First-principles data

| Crystal | Case | Theory | Remark | Result |
|---|---|---|---|---|
| hydroxylated anatase TiO2(001), with 4.7 terminal OH per nm² | reaction O-H* + Sn(NMe2)4 → O-Sn(NMe2)3* + HNMe2 (first ligand exchange), 1.28 nm² cell | rev-vdW-DF2//r2SCAN+rVV10 | not checked against measurements; other bonds change too | energy of reaction between isolated reactants and isolated products -1.57 eV; ΔE$_{rxn}$ from the separated reactants to the adsorbed products, prior to desorption -1.91 eV; E$_{des}$ of the gaseous product 0.34 eV |
| bixbyite-structure In$_{2}$O$_{3}$(111) surface hydroxylated with 3.4 bridge-bonded OH per nm² | reaction O-H* + O-InMe(dmp)* → (O)2In(dmp)* + CH4 (later ligand exchange; following O-H* + InMe2(dmp) → O-InMe(dmp)* + CH4; the grafted In is bonded to one O and one OH of the surface; dmp = 3-dimethylaminopropyl), periodic surface cell, 1.78 nm² | RPBE//r2SCAN+rVV10 | not checked against measurements | best-site reaction energy, products separated -0.73 eV |
| the reaction NH3* + O* → NH2* + OH* on Ir(111) precovered with 9.7 O per nm² | 1.03 nm² cell | optB88-vdW//rev-vdW-DF2 | not checked against measurements; the layer rearranges into a higher form than its reference, and a lower one may exist; the search may have missed a lower arrangement of the layer | reaction energy relative to isolated adsorbed species, without coadsorbate interactions 0.64 eV |
| reaction cyclo[CH2CH2CHCHCH]* → CpH* + H* on Mo/Si-terminated tetragonal MoSi2(110) | - | rev-vdW-DF2 | not checked against measurements | reaction energy relative to isolated adsorbed species, without coadsorbate interactions -0.03 eV |